DFT results

Q: What does r2SCAN+rVV10 give for tetragonal Br5Cs3I2Tl2 (space group I4/mmm, No. 139)?
A: The ε_2^inter(0.5 eV) is 7.3, the ε_2^inter(0.75 eV) is 2.1, the ε_2^inter(1 eV) is 0.00, the ε_2^inter(1.25 eV) is 0.00, the ε_2^inter(1.5 eV) is 0.08 and the ε_2^inter(2 eV) is 1.6.

Task: estimate the DFT (r2SCAN) result for Sc2MgPt4Ga (space group P4/mmm).
Answer: ε_2^inter(3 eV) 8.6 and ε_2^inter(5 eV) 9.7

Q: What does DFT (r2SCAN) give for monoclinic Cu2In2Pd3 (space group C2/m, No. 12)?
A: The ε_2^inter(3 eV) is 7.4 and the ε_2^inter(5 eV) is 6.4.

Task: estimate the DFT (r2SCAN) result for trigonal As2LaPt2Sr (space group P-3m1, No. 164).
Answer: ε_2^inter(0.5 eV) 8.7, ε_2^inter(0.75 eV) 9.0, ε_2^inter(1 eV) 28, ε_2^inter(1.25 eV) 29, ε_2^inter(1.5 eV) 14 and ε_2^inter(2 eV) 8.2

Q: What does DFT (r2SCAN) give for tetragonal Ge2LaMnNi (space group I-4m2, No. 119)?
A: The ε_2^inter(0.5 eV) is 26, the ε_2^inter(0.75 eV) is 20, the ε_2^inter(1 eV) is 17, the ε_2^inter(1.25 eV) is 15, the ε_2^inter(1.5 eV) is 17 and the ε_2^inter(2 eV) is 17.

Task: estimate the DFT (r2SCAN) result for cubic Ga3RuTm (space group Pm-3m, No. 221).
Answer: ε_2^inter(3 eV) 14 and ε_2^inter(5 eV) 11

Task: estimate the DFT (r2SCAN) result for tetragonal In2Y (space group I41/amd, No. 141).
Answer: ε_2^inter(3 eV) 11 and ε_2^inter(5 eV) 7.8

Q: What does DFT (r2SCAN) give for orthorhombic Ag3Ga2Sc2 (space group Cmmm, No. 65)?
A: The ε_2^inter(0.5 eV) is 72, the ε_2^inter(0.75 eV) is 33, the ε_2^inter(1 eV) is 25, the ε_2^inter(1.25 eV) is 22, the ε_2^inter(1.5 eV) is 26 and the ε_2^inter(2 eV) is 22.

Q: What does DFT (r2SCAN) give for hexagonal Ge2LaPd4Y (space group P-6m2, No. 187)?
A: The ε_2^inter(0.5 eV) is 41, the ε_2^inter(0.75 eV) is 20, the ε_2^inter(1 eV) is 14, the ε_2^inter(1.25 eV) is 8.6, the ε_2^inter(1.5 eV) is 6.7 and the ε_2^inter(2 eV) is 6.9.

Task: estimate the r2SCAN+rVV10 result for rhombohedral Ac2ClRh (space group R-3m, No. 166).
Answer: ε_2^inter(3 eV) 9.6 and ε_2^inter(5 eV) 4.9

Q: What does DFT (r2SCAN) give for tetragonal AuNb2Ni2 (space group P4/mbm, No. 127)?
A: The ε_2^inter(0.5 eV) is 70, the ε_2^inter(0.75 eV) is 37, the ε_2^inter(1 eV) is 26, the ε_2^inter(1.25 eV) is 31, the ε_2^inter(1.5 eV) is 29 and the ε_2^inter(2 eV) is 23.

Q: What does DFT (r2SCAN) give for tetragonal Ir2ZnZr (space group P4/mmm, No. 123)?
A: The ε_2^inter(3 eV) is 17 and the ε_2^inter(5 eV) is 15.

Task: estimate the DFT (r2SCAN) result for NbMnRuSi (space group F-43m).
Answer: ε_2^inter(3 eV) 27 and ε_2^inter(5 eV) 17

Task: estimate the DFT (r2SCAN) result for hexagonal CoEuOS (space group P63mc, No. 186).
Answer: ε_2^inter(3 eV) 1.5 and ε_2^inter(5 eV) 4.4

Q: What does DFT (r2SCAN) give for rhombohedral Mg3Pd2 (space group R-3, No. 148)?
A: The ε_2^inter(0.5 eV) is 96, the ε_2^inter(0.75 eV) is 44, the ε_2^inter(1 eV) is 25, the ε_2^inter(1.25 eV) is 15, the ε_2^inter(1.5 eV) is 13 and the ε_2^inter(2 eV) is 9.7.

Q: What does DFT (r2SCAN) give for tetragonal Ca2IrPd3Sn4 (space group P-4m2, No. 115)?
A: The ε_2^inter(3 eV) is 5.5 and the ε_2^inter(5 eV) is 6.7.

Q: What does DFT (r2SCAN) give for hexagonal C2GaHf4In (space group P-6m2, No. 187)?
A: The ε_2^inter(3 eV) is 12 and the ε_2^inter(5 eV) is 8.9.

Q: What does DFT (r2SCAN) give for LaAg2In2 (space group I4/mmm)?
A: The ε_2^inter(0.5 eV) is 42, the ε_2^inter(0.75 eV) is 35, the ε_2^inter(1 eV) is 23, the ε_2^inter(1.25 eV) is 15, the ε_2^inter(1.5 eV) is 14 and the ε_2^inter(2 eV) is 13.

Q: What does DFT (r2SCAN) give for BaRhIn (space group P21/c)?
A: The ε_2^inter(0.5 eV) is 69, the ε_2^inter(0.75 eV) is 31, the ε_2^inter(1 eV) is 21, the ε_2^inter(1.25 eV) is 16, the ε_2^inter(1.5 eV) is 14 and the ε_2^inter(2 eV) is 14.

Q: What does DFT (r2SCAN) give for Ta3WRu (space group Cmcm)?
A: The ε_2^inter(0.5 eV) is 47, the ε_2^inter(0.75 eV) is 33, the ε_2^inter(1 eV) is 31, the ε_2^inter(1.25 eV) is 36, the ε_2^inter(1.5 eV) is 43 and the ε_2^inter(2 eV) is 38.

Q: What does DFT (r2SCAN) give for Zr2TiNi (space group P4mm)?
A: The ε_2^inter(0.5 eV) is 86, the ε_2^inter(0.75 eV) is 80, the ε_2^inter(1 eV) is 62, the ε_2^inter(1.25 eV) is 45, the ε_2^inter(1.5 eV) is 32 and the ε_2^inter(2 eV) is 23.

Task: estimate the DFT (r2SCAN) result for orthorhombic BaInSn3 (space group Cmcm, No. 63).
Answer: ε_2^inter(0.5 eV) 35, ε_2^inter(0.75 eV) 15, ε_2^inter(1 eV) 16, ε_2^inter(1.25 eV) 17, ε_2^inter(1.5 eV) 19 and ε_2^inter(2 eV) 24

Task: estimate the DFT (r2SCAN) result for orthorhombic LaNi4Zn (space group Cmmm, No. 65).
Answer: ε_2^inter(3 eV) 11 and ε_2^inter(5 eV) 7.4

Task: estimate the DFT (r2SCAN) result for Ba2Ir2Ga2B (space group C2/m).
Answer: ε_2^inter(3 eV) 8.3 and ε_2^inter(5 eV) 5.6

Q: What does DFT (r2SCAN) give for Sr2MgNi4Ge3 (space group P-4m2)?
A: The ε_2^inter(0.5 eV) is 72, the ε_2^inter(0.75 eV) is 36, the ε_2^inter(1 eV) is 26, the ε_2^inter(1.25 eV) is 19, the ε_2^inter(1.5 eV) is 18 and the ε_2^inter(2 eV) is 12.

Q: What does DFT (r2SCAN) give for HfTiCu3 (space group P4/nmm)?
A: The ε_2^inter(3 eV) is 15 and the ε_2^inter(5 eV) is 10.

Task: estimate the DFT (r2SCAN) result for Sc2Ni2Be (space group C2/c).
Answer: ε_2^inter(0.5 eV) 80, ε_2^inter(0.75 eV) 55, ε_2^inter(1 eV) 42, ε_2^inter(1.25 eV) 33, ε_2^inter(1.5 eV) 24 and ε_2^inter(2 eV) 16

Task: estimate the DFT (r2SCAN) result for Gd2OsIrP2O2 (space group P-4m2).
Answer: ε_2^inter(0.5 eV) 0.00, ε_2^inter(0.75 eV) 0.00, ε_2^inter(1 eV) 0.24, ε_2^inter(1.25 eV) 2.0, ε_2^inter(1.5 eV) 2.6 and ε_2^inter(2 eV) 10

Task: estimate the DFT (r2SCAN) result for Mg2Ag5In2 (space group Amm2).
Answer: ε_2^inter(0.5 eV) 32, ε_2^inter(0.75 eV) 22, ε_2^inter(1 eV) 26, ε_2^inter(1.25 eV) 28, ε_2^inter(1.5 eV) 38 and ε_2^inter(2 eV) 29

Q: What does DFT (r2SCAN) give for monoclinic S5Sc5Se (space group C2/m, No. 12)?
A: The ε_2^inter(3 eV) is 1.3 and the ε_2^inter(5 eV) is 6.7.

Q: What does DFT (r2SCAN) give for Ir2PdZn9 (space group P4/mmm)?
A: The ε_2^inter(0.5 eV) is 145, the ε_2^inter(0.75 eV) is 70, the ε_2^inter(1 eV) is 39, the ε_2^inter(1.25 eV) is 21, the ε_2^inter(1.5 eV) is 12 and the ε_2^inter(2 eV) is 7.3.

Q: What does DFT (r2SCAN) give for tetragonal Co2Hf5Ir (space group I4/mcm, No. 140)?
A: The ε_2^inter(0.5 eV) is 80, the ε_2^inter(0.75 eV) is 50, the ε_2^inter(1 eV) is 43, the ε_2^inter(1.25 eV) is 37, the ε_2^inter(1.5 eV) is 31 and the ε_2^inter(2 eV) is 22.